Computed values

Calculations on interstitial C in GaAl3P4 (space group P-43m) (an ordered alloy) with DFT (r2SCAN) (remark: the spin is unsure; a lower state may be missing) yield a m_loc(C), q = 0, PAW-sphere projection of 0.43 μ_B and a m_loc(C), q = -1, PAW-sphere projection of 0.10 μ_B.